{"formula": "orthorhombic Ba-Au-Sn compound BaAuSn", "sg": "Imm2", "case": "(010) face", "xc": "r2SCAN", "surface formation energy [J/m^2]": 0.7}
{"formula": "rock-salt TiC", "case": "(100) face", "xc": "PBE", "surface formation energy [J/m^2]": 1.6, "experiment": "TiC (Fm-3m): mean surface energy 1.19 J/m² (face)"}
{"formula": "hexagonal calcium gold silicide CaAuSi", "sg": "P6̄m2", "case": "(112̄1) face", "xc": "r2SCAN", "surface formation energy [J/m^2]": 0.9}
{"formula": "tetragonal Li-Nb-Rh-Pt compound Li₂Nb₈Rh₇Pt₂", "sg": "I4/mmm", "case": "(001) face", "xc": "r²SCAN+rVV10", "surface formation energy [J/m^2]": 0.6}
{"formula": "rhombohedral CeNH", "sg": "R3̄m", "case": "(0001) face", "xc": "r²SCAN+rVV10", "surface formation energy [J/m^2]": 0.7}
{"formula": "hexagonal Cs-Ba-Pt-Ag compound CsBa₂PtAg₅", "sg": "P6̄m2", "case": "(0001) face", "xc": "r2SCAN", "surface formation energy [J/m^2]": 0.3}
{"formula": "cubic Zr-Re-Ni compound Zr₂ReNi", "sg": "Fm3̄m", "case": "(111) face", "xc": "r²SCAN+rVV10", "surface formation energy [J/m^2]": 2.4}
{"formula": "hexagonal Lu-Ir compound Lu₅Ir₃", "sg": "P6₃/mcm", "case": "(101̄2) face", "xc": "r2SCAN", "surface formation energy [J/m^2]": 1.2}